Formula & Space group & Case & Functional & Result & measured \\
\hline
V2SiGeO4 & R-3m & 2 + 2 superlattice & r2SCAN & density 4.876 g/cm³; mean distance to the nearest neighbour 1.934 Å; lattice constant a 2.910 Å; lattice constant c 74.31 Å; mean distance from Ge to its 2 nearest neighbours 2.162 Å; mean distance from Si to its 2 nearest neighbours 1.799 Å & - \\
tetragonal SrPtSnSiGe & P4mm & superlattice with 2/2 periodicity & r2SCAN & density 7.701 g/cm³; mean distance to the nearest neighbour 2.679 Å; lattice constant a 4.526 Å; lattice constant c 21.14 Å; mean distance from Sn to its 4 nearest neighbours 2.789 Å; mean distance from Si to its 4 nearest neighbours 2.559 Å & - \\
monoclinic ZnSiSbAs & C2 & superlattice with 3/3 periodicity & HSE06 & density 4.926 g/cm³; mean distance to the nearest neighbour 2.459 Å; lattice constant a 8.277 Å; lattice constant b 11.38 Å; lattice constant c 13.11 Å; β of the conventional cell 108.2 ° & - \\
rhombohedral cesium lanthanum sulfide (CsLaS₂) & R3̄m & - & PBEsol & density 4.424 g/cm³; mean distance to the nearest neighbour 3.041 Å; lattice constant a 4.285 Å; lattice constant c 23.79 Å; mean distance from La to its 6 nearest neighbours 2.890 Å & a = 4.306, c = 24.08 Å (α-NaFeO2 type, X-ray diffraction) \\